{"compound": "bare Pt(111)", "system": "surface Pt atom (bonded to 9 Pt, and to Cl and Ta of the adsorbate; 0.2 Å above the adsorbate-free surface's top heavy atom) beside the adsorbed product of the step TaCl5 → TaCl4* + Cl*, coverage 0.94 per nm²", "method": "r2SCAN ΔSCF on r2SCAN+rVV10 geometries", "remark": "its lab check passed, but had no case like this; the program warned about the relaxation's electronic state; the product may have lower forms", "Pt 4f7/2 binding energy (referenced to the Fermi level, calibrated to one measured line) [eV]": 71.14, "Pt 4f7/2 BE shift from the substrate signal [eV]": 0.07, "initial-state part of BE(Pt 4f7/2) − BE(substrate Pt 4f7/2) [eV]": -0.01, "relaxation contribution to the Pt 4f7/2 chemical shift with respect to the substrate peak [eV]": 0.08}